Computed values

Compound, Symmetry, Method, Formation energy [eV per atom]
SrS2, No. 140, r²SCAN, -1.6
ThCs2Cl4IBr, No. 8, SevenNet-0+D3(BJ) (machine-learned potential), -2.2